Simulation summary

| Formula | Space group | Case | Functional | κ_lat [W/m·K] | Lattice thermal conductivity without isotope scattering [W/m·K] | κph with boundary scattering for 100 nm grains [W/m·K] | Lattice thermal diffusivity αL [mm²/s] | Volumetric heat capacity at constant volume [MJ/(m³ K)] | Mode-heat-capacity-weighted average anharmonic linewidth as a percentage of frequency |
|---|---|---|---|---|---|---|---|---|---|
| MgTiIr2 | Fm-3m | at 600 K | r²SCAN | 16 | 16 | 9.8 | 5.8 | 2.77 | 1.0 |